Simulation summary

Formula; Symmetry; Case; Functional; Remark; Result
molybdenum mononitride; I4/mmm, #139; on the lattice of CrN; PBEsol+DMFT; -; "largest lasting moment of a d shell in the paramagnet 0.121 μB; largest instantaneous moment of a d shell 1.657 μB; mass enhancement of the quasiparticles 1.150"
BaCu2O2 (barium copper oxide); I4_1/amd, #141; +2% uniaxial strain along [100]; PBEsol; -; "hole mass (harmonic mean over directions) 0.843 m_e; energy relative to the unstrained cell 1.291 meV/atom; uniaxial stress, positive in tension 1.431 GPa"
AsTe2; R-3m; on the lattice of AsSe2; r2SCAN+D3(BJ); -; density of states within about 0.2 eV of the Fermi level 0.524 states/eV per atom
K2NiH4 (potassium nickel hydride); I4/mmm, #139; +0.75% shear strain between [001] and [100]; PBEsol; -; "energy relative to the unstrained cell 0.021 meV/atom; shear stress 0.060 GPa"
Co7Al2 intermetallic; P-3m1, #164; spins ferromagnetic; LDA; -; "density of states within about 0.4 eV of the Fermi level 1.339 states/eV per atom; spin polarisation near the Fermi level -68.69 %; largest spin moment on one atom 1.584 μB"
KTlBr2 (potassium thallium bromide); R-3m, #166; -; PBEsol; -; electron effective mass 0.41 electron masses
defect chalcopyrite cobalt thiogallate; -; spins parallel; r2SCAN; -; volume 20.6 Å³ per atom
Mn3SO8; P2, #3; -; PBEsol; not the ground state; "density of states within about 0.4 eV of the Fermi level 0.406 states/eV per atom; spin polarisation near the Fermi level -7.78 %; largest spin moment on one atom 3.108 μB"